Calculated properties

- orthorhombic LaY2Mg3Ir3 (Amm2): r²SCAN elastic constant C44 36.7 GPa, elastic constant C55 51.2 GPa, elastic constant C66 48.2 GPa
- tetragonal LuAu4 (I4/m): r²SCAN elastic constant C11 163 GPa, elastic constant C12 118 GPa, elastic constant C13 122 GPa, elastic constant C33 166 GPa, elastic constant C44 57.4 GPa, elastic constant C66 44.5 GPa
- tetragonal Pd4Au4In (I4/mmm): r²SCAN elastic constant C11 251 GPa, elastic constant C12 105 GPa, elastic constant C13 132 GPa, elastic constant C33 192 GPa, elastic constant C44 47.1 GPa, elastic constant C66 20.6 GPa
- orthorhombic SrLa2Rh4As4 (Pmmm): r²SCAN elastic constant C44 34.8 GPa, elastic constant C55 49.1 GPa, elastic constant C66 55.4 GPa
- tetragonal LaAg2Ga2 (I4/mmm): r²SCAN elastic constant C11 138 GPa, elastic constant C12 38.4 GPa, elastic constant C13 71.0 GPa, elastic constant C33 112 GPa, elastic constant C44 39.8 GPa, elastic constant C66 29.3 GPa
- tetragonal LaZrTiIr2 (I-4m2): r²SCAN elastic constant C11 182 GPa, elastic constant C12 119 GPa, elastic constant C13 111 GPa, elastic constant C33 182 GPa, elastic constant C44 22.3 GPa, elastic constant C66 46.9 GPa
- monoclinic La5AlSi2O13 (Pm): r²SCAN elastic constant C46 -0.6 GPa
- cubic NdRh3C (Pm-3m): r²SCAN elastic constant C11 293 GPa, elastic constant C12 157 GPa, elastic constant C44 72.3 GPa